Task: estimate the r2SCAN result for RhTaP (#189).
Answer: phonon resistivity ρph perpendicular to c at T = 300 K 122.7 μΩ·cm, phonon contribution to the c-axis resistivity at 300 K 73.30 μΩ·cm, electron-phonon coupling constant λ 0.471 and electronic MFP λe (T = 300 K) 4.109 nm